HfPdZnSi2 (I-4m2) / r2SCAN-L / volume per atom: 15.4 A^3/atom
YGa2AlN4 (Pm) / r2SCAN / volume per atom: 12.7 A^3/atom
HfMo (Cmm2) / PET-OMAD-S (machine-learned potential) / volume per atom: 17.9 A^3/atom
AuSn2Sb (R-3m), +2% biaxial strain in the (0001) plane / HSE06 / volume per atom: 26.0 A^3/atom
TiMo2SiC4 (P3m1) / SevenNet-l3i5 (machine-learned potential) (remark: doubtful: it relaxed to a cell whose proportions differ from the given one's by over 8%) / volume per atom: 12.4 A^3/atom
HfAg (P4/nmm) / PET-MAD-S 1.6 (machine-learned potential) / volume per atom: 19.3 A^3/atom
Mg2SiGeAs4 (I-4) / PBEsol / volume per atom: 23.9 A^3/atom
N2H8AtCl (F-43m), at 6 GPa / PBEsol / volume per atom: 9.7 A^3/atom